Computed values

Crystal & Symmetry & System & Method & Remark & Formation energy E_f [eV] \\
\hline
HfMnIrRh & F-43m & neutral Mn-on-Rh antisite, 32-atom cell, from the pure elements & r²SCAN & - & 1.71 \\
Ti2In2N & R-3m & neutral N interstitial, 35-atom cell, from the pure elements & LDA & doubtful: it includes the strain energy of another functional's geometry & -0.49 \\